SrSiO3 in P-1, N on O's site
functional: r²SCAN, against HSE06's band edges
donor energy level below the bottom of the conduction band: 5.38 eV
acceptor transition level relative to the valence band maximum: 2.80 eV
depth of the deepest energy level introduced by nitrogen: 2.80 eV